DFT results

crystal  symmetry  case  theory  remark  result
O6 Ru1 Sr2 Tl1  Fm-3m  -  HSE  not the ground state  directionally averaged hole effective mass (harmonic mean) 1.833 m_e; largest on-site spin moment 1.856 μ_B
Al4NP2Sb  P3m1  -  r²SCAN+SOC  -  formation energy per atom -0.5 eV atom⁻¹
ordered Cs0.5Rb0.5Se  Pmc21  -  r²SCAN+D3(BJ)  -  average high-frequency dielectric constant 4.003; orientationally averaged refractive index in the long-wavelength limit 2.001
Ge1 Hf1 O8 Ti2  Cmmm  -  r²SCAN  -  theoretical density 6.167 g cm⁻³; average nearest-neighbor distance ⟨dNN⟩ 1.940 angstrom; lattice parameter along the a axis 6.484 angstrom; length of lattice vector b 6.542 angstrom; unit-cell parameter c 6.028 angstrom; Ti-site bond length averaged over the 6 nearest neighbours 1.969 angstrom
Co1 Mn2 Zn1  P4mm  +1.5% equibiaxial strain in (100), other strain components zero  GGA-PBEsol  -  theoretical Eg 0.0 eV
In1 S1 Tl1  Cmcm  (001) biaxial strain, ε = -2.4%  r²SCAN  -  average volume per atom 27 Å³/atom
Be1 C1 N2  I-4m2  +4.5% equibiaxial strain in (001), other strain components zero  r²SCAN  -  strain energy 23.14 meV/atom; avg. in-plane stress (+ = tension) 8.382 GPa
laitakarite (Bi4Se3)  -  -1.5% uniaxial deformation along [1-100]  r²SCAN+D3(BJ)-ATM  -  strain energy 1.122 meV/atom; stress along the uniaxial loading direction (positive for tension) -0.721 GPa
Ba1 Ca1 Fe1 O5 Sr1  Imm2  at a pressure of 8 GPa  GGA-PBEsol  -  electronic density of states near the Fermi level (within about 0.2 eV) 0.359 states/eV per atom; spin polarization near EF -84.71 %
Al1 Mg1 Sr1  P4/nmm  -  r²SCAN  -  room-temperature resistivity 21 μΩ cm
ordered In0.25Ga0.5Al0.25P  P-42m  -  GFN1-xTB (tight binding)  -  average volume per atom 23 Å³/atom
As2 Au1 Ge1  C2/m  (100) biaxial strain, ε = +1%  r²SCAN  -  frequency of the lowest Γ-point optical mode (negative values denote imaginary frequencies) 44.99 cm⁻¹